First-principles data

Within rev-vdW-DF2, atomic Cl adsorbed on Si-terminated NbSi2(10-12) precovered with 3.9 SiCl per nm² (1.53 nm² cell) is found to have a smallest bond length between Cl of the adsorbate and Si of the surface of 2.17 Å and a smallest bond length between Cl of the adsorbate and Nb of the surface of 2.71 Å.